At the r2SCAN+D3(BJ) level, a sheet of HfZr3S8 (space group P2/m) (1 layer) (remark: doubtful) shows a mean electron effective mass of 0.52 m_e.